Ca3HgZn2Te6 (P3m1) by r²SCAN → conduction-band effective mass 0.14 m₀